Calculated properties

- CsNpS2O8 (P21/c): r2SCAN meta-GGA G 16.2 GPa, Young's modulus E 41.5 GPa, Poisson coefficient 0.28, crystal density 5.04 g/cm³, bulk modulus (K) 29.4 GPa, elastic anisotropy index Aᵁ 0.71